tetragonal Ti3PbO7 (I-4m2), (101)-oriented surface by r²SCAN => specific surface energy 0.7 J/m²
rhombohedral Ge3Te5 (R-3m) by r2SCAN+rVV10 => computed E_gap 0.0 eV
ferroelectric TaLiO3, (11-20)-oriented surface by r²SCAN (remark: perhaps lowered by a distortion) => specific surface energy 1.4 J/m²
monoclinic PdMgO3 (P21/c), (010)-oriented surface by r2SCAN+rVV10 => specific surface energy 1.9 J/m²